First-principles data

gaseous ICl2, name: iodine dichloride by binary-encounter-Bethe (BEB) theory on G0W0 levels//ωB97X-D3(BJ) (remark: this method missed its lab check) → maximum total ionisation cross section by electron impact 12.3 Å²
gaseous AsMe2(NHMe), name: dimethyl(methylamino)arsine by binary-encounter-Bethe (BEB) theory on Hartree-Fock orbitals with an ωB97M-V threshold (remark: this method missed its lab check) → maximum total ionisation cross section by electron impact 15.2 Å²
gaseous AgS, name: silver monosulfide by binary-encounter-Bethe (BEB) theory on G0W0 levels//ωB97X-D3(BJ) (remark: not checked against measurements) → maximum total ionisation cross section by electron impact 10.2 Å², incident electron energy at maximum ionization cross section 67 eV
gaseous SiMe2(nBu), name: butyldimethylsilicon by binary-encounter-Bethe (BEB) theory on G0W0 levels//ωB97X-D3(BJ) (remark: this method missed its lab check) → maximum total ionisation cross section by electron impact 22.4 Å²
gaseous MnBr(CO), name: bromo(carbonyl)manganese by binary-encounter-Bethe (BEB) theory on G0W0 levels//ωB97X-D3(BJ) (remark: not checked against measurements) → maximum total ionisation cross section by electron impact 11.1 Å², incident electron energy at maximum ionization cross section 78 eV
gaseous RhCp(CO)(thf), name: carbonyl(cyclopentadienyl)(tetrahydrofuran)rhodium by binary-encounter-Bethe (BEB) theory on G0W0 levels//ωB97X-D3(BJ) (remark: not checked against measurements) → maximum total ionisation cross section by electron impact 36.4 Å², incident electron energy at maximum ionization cross section 75 eV
gaseous FeCpEt(CO), name: carbonyl(cyclopentadienyl)(ethyl)iron by binary-encounter-Bethe (BEB) theory on G0W0 levels//ωB97X-D3(BJ) (remark: not checked against measurements; a ground state's spin is unsure) → maximum total ionisation cross section by electron impact 25.5 Å², incident electron energy at maximum ionization cross section 82 eV
gaseous AlEt2, name: diethylaluminium by binary-encounter-Bethe (BEB) theory on Hartree-Fock orbitals with an ωB97M-V threshold (remark: this method missed its lab check) → maximum total ionisation cross section by electron impact 15.1 Å²
gaseous AsBr3, name: arsenic tribromide by binary-encounter-Bethe (BEB) theory on Hartree-Fock orbitals with an ωB97M-V threshold (remark: this method missed its lab check) → maximum total ionisation cross section by electron impact 15.0 Å²
gaseous MnOBr, name: bromooxomanganese by binary-encounter-Bethe (BEB) theory on G0W0 levels//ωB97X-D3(BJ) (remark: not checked against measurements; spin-contaminated) → maximum total ionisation cross section by electron impact 9.17 Å², incident electron energy at maximum ionization cross section 78 eV
gaseous Zr(NMe2)2(OH)2, name: bis(dimethylamido)dihydroxozirconium by binary-encounter-Bethe (BEB) theory on G0W0 levels//ωB97X-D3(BJ) (remark: not checked against measurements) → maximum total ionisation cross section by electron impact 26.9 Å², incident electron energy at maximum ionization cross section 76 eV
gaseous TiMeCl3, name: trichloro(methyl)titanium by binary-encounter-Bethe (BEB) theory on G0W0 levels//ωB97X-D3(BJ) (remark: not checked against measurements) → maximum total ionisation cross section by electron impact 16.7 Å², incident electron energy at maximum ionization cross section 71 eV
gaseous PCl2(NCO), name: dichloro(isocyanato)phosphine by binary-encounter-Bethe (BEB) theory on Hartree-Fock orbitals with an ωB97M-V threshold (remark: this method missed its lab check) → maximum total ionisation cross section by electron impact 12.5 Å²
gaseous TiCl3(OEt), name: trichloro(ethoxo)titanium by binary-encounter-Bethe (BEB) theory on G0W0 levels//ωB97X-D3(BJ) (remark: not checked against measurements) → maximum total ionisation cross section by electron impact 20.8 Å², incident electron energy at maximum ionization cross section 74 eV
gaseous SiH2Me, name: dihydrido(methyl)silicon by binary-encounter-Bethe (BEB) theory on G0W0 levels//ωB97X-D3(BJ) (remark: this method missed its lab check) → maximum total ionisation cross section by electron impact 7.77 Å²
gaseous GaBr3(CO), name: tribromo(carbonyl)gallium by binary-encounter-Bethe (BEB) theory on G0W0 levels//ωB97X-D3(BJ) (remark: this method missed its lab check) → maximum total ionisation cross section by electron impact 17.8 Å²